| Crystal | Functional | Remark | Result |
|---|---|---|---|
| Ir in place of one Co atom 4.3 Å below the Co/Si-terminated CoSi(100) surface | rev-vdW-DF2 | - | height h of Ir above the top atoms of the bare surface -4.30 Å; Ir offset from the lattice site 0.05 Å; closest iridium–silicon contact distance 2.40 Å; closest iridium–cobalt contact distance 2.74 Å; Bader charge of the iridium atom -1.65 e; largest shift in a host atom's position 0.13 Å |
| single iridium atom substituted into the molybdenum lattice 1.4 Å beneath the (100) face | rev-vdW-DF2 | - | height h of Ir above the top atoms of the bare surface -1.28 Å; Ir offset from the lattice site 0.30 Å; closest iridium–molybdenum contact distance 2.59 Å; Bader charge of the iridium atom -1.12 e; largest shift in a host atom's position 0.16 Å |
| one Ir atom filling a single Mo vacancy 4.1 Å beneath the Si-terminated (110) facet of Mo3Si | rev-vdW-DF2 | - | height h of Ir above the top atoms of the bare surface -4.11 Å; Ir offset from the lattice site 0.06 Å; closest iridium–molybdenum contact distance 2.50 Å; closest iridium–silicon contact distance 2.72 Å; Bader charge of the iridium atom -1.04 e; largest shift in a host atom's position 0.08 Å |
| Ir in place of one Al atom 2.1 Å below the Al/Co-terminated CoAl(110) surface | rev-vdW-DF2 | magnetic, but relaxed without spin | height h of Ir above the top atoms of the bare surface -2.03 Å; Ir offset from the lattice site 0.09 Å; closest iridium–cobalt contact distance 2.43 Å; closest iridium–aluminum contact distance 2.82 Å; Bader charge of the iridium atom -1.09 e; largest shift in a host atom's position 0.12 Å |